Simulation summary

[DFT (r2SCAN)] H interstitial near the interface of fully strained Al0.25Ga0.75N on GaN(0001), in the GaN layer, 5.3 Å from its Ga-polar (0001) boundary with Al0.25Ga0.75N (interface 1), +1 state bonded to 1 N, -1 state to 3 Ga (remark: one site in one model; one charge is only metastable; the same calculation in HSE06 missed its lab check): energy of the +1/0 transition level relative to the valence-band edge of GaN = 3.03 eV
[hybrid DFT (HSE06)] O vacancy close to the SiO2/GaN interface for the two polar orientations of GaN, SiO2/GaN interface #1 (Ga-polar, (0001)), 0.7 Å on the amorphous SiO2 side, bonded to 2Ga+1Si (remark: one site in one model; this method missed its lab check): energy of the +2/0 transition level relative to the valence-band edge of GaN = 1.76 eV, CTL (+2/0) depth below the GaN CBM = 1.45 eV, ε(+2/0) − E_VBM, a-SiO2 = 2.80 eV, (+2/0) charge transition level below the CBM of amorphous SiO2 = 4.67 eV
[HISS] O-vacancy defect near the interface between Al2O3 and GaN(0001), interface 2, GaN (000-1) (N face)/amorphous Al2O3, d = 1.1 Å into the Al2O3, site bonded to 3 Al atoms (remark: one site in one model; the defect moves or rebonds away from this site; the same calculation in HSE06 missed its lab check): energy of the +1/0 transition level relative to the valence-band edge of GaN = 1.74 eV
[hybrid DFT (HSE06)] dangling bond on an N atom bonded to two Si, near Si3N4/polar-GaN interfaces, 3.3 Å inside the a-Si3N4 layer, measured from interface 1 with the Ga-face (0001) of GaN (remark: one site in one model; one charge is only metastable; the glass itself may hold the carrier; this method missed its lab check): energy of the +1/0 transition level relative to the valence-band edge of GaN = 0.15 eV, CTL (+1/0) depth below the GaN CBM = 3.06 eV, ε(+1/0) − E_VBM, a-Si3N4 = -0.28 eV, (+1/0) charge transition level below the CBM of amorphous Si3N4 = 4.73 eV